Calculated properties

We ran r2SCAN ΔSCF on r2SCAN+rVV10 geometries on a surface W atom (bonded to H and 10 W, and to C of the adsorbate; level with the adsorbate-free surface's top heavy atom; one of 5 alike) beside the adsorbed product of the step AlMe* → Al* + Me* (earlier: AlMe3 monomer dissociates at its bond to Me, then the fragment gives Me to the face) on uncovered (110) face of tungsten (surface concentration Γ = 0.88 nm⁻²) (remark: its lab check passed, but had no case like this; the product may have lower forms) and found that its EB(W 4f7/2) (EF = 0, calibrated to one experimental line) is 31.23 eV, its W 4f7/2 binding energy shift relative to the substrate peak is -0.16 eV, its initial-state term of ΔEB(W 4f7/2) relative to the substrate line is 0.01 eV and its final-state (screening) contribution to the W 4f7/2 binding energy shift from the substrate line is -0.17 eV.